[DFT-PBEsol] La-Pt-Pd compound LaPt₄Pd (No. 191): density of states within about 0.4 eV of the Fermi level = 0.671 states/eV per atom, shear modulus (Hill average) = 81.29 GPa, Young's modulus (Hill average) = 214.0 GPa, elastic constant C11 = 293.3 GPa, elastic constant C12 = 144.0 GPa, elastic constant C13 = 129.8 GPa